Calculated properties

WMoTe4 [Cm], sheet, 1 layer; SevenNet-0+D3(BJ) (machine-learned potential); ΔEf: -0.12 eV atom⁻¹